TASK gives an N-Si2 dangling bond near the polar GaN/Si3N4 interfaces (3.4 Å into the amorphous Si3N4 from interface 2, the N face, (000-1), of GaN against Si3N4) (remark: one site in one model; one charge is only metastable; the glass itself may hold the carrier; the defect moves or rebonds away from this site; the same calculation in HSE06 missed its lab check) a transition level above valence band of GaN (+1/0) of 0.25 eV.
HSE06 gives near-interfacial oxygen vacancy in the Al2O3/GaN(0001) system (1.1 Å into the amorphous Al2O3 from interface 2, the N face, (000-1), of GaN against Al2O3, at a site bonded to 3 Al) (remark: one site in one model; the defect moves or rebonds away from this site; this method missed its lab check) a transition level above valence band of GaN (+1/0) of 1.43 eV, a transition level below conduction band of GaN (+1/0) of 1.78 eV, a transition level above valence band of amorphous Al2O3 (+1/0) of 2.75 eV and a transition level below conduction band of amorphous Al2O3 (+1/0) of 2.69 eV.
HSE06 gives a Ga dangling bond (backed by three N) with Si in place of the Ga near the interface of SiO2 on the polar faces of GaN (0.7 Å into the GaN from interface 1, the Ga face, (0001), of GaN against SiO2) (remark: one site in one model; this method missed its lab check) a transition level above valence band of GaN (+2/+1) of 1.94 eV and a transition level above valence band of GaN (+1/0) of 2.88 eV.
HISS gives interstitial H near the interface of pseudomorphic Al0.25Ga0.75N on GaN(0001) (2.5 Å into the Al0.25Ga0.75N from interface 1, the Ga face, (0001), of GaN against Al0.25Ga0.75N, bonded to 1 Ga + 1 N at charge +1, bonded to 1 Al + 2 Ga at charge -1) (remark: one site in one model; its depth differs with its charge; the same calculation in HSE06 missed its lab check) a transition level above valence band of GaN (+1/-1) of 3.27 eV.